Simulation summary

rVV10 predicts that MoO6W in Pm, no. 6 has an a of 3.876 Å, a lattice constant b of 3.746 Å, a c-axis length of 7.290 Å, a density of 6.062 g/cc, an average nearest-neighbor distance ⟨d_NN⟩ of 1.791 Å and a cell angle beta (conventional cell) of 103.4 °.
BLYP predicts that SnGe in R-3m has a density of states within about 0.4 eV of the Fermi energy of 0.204 states/eV per atom.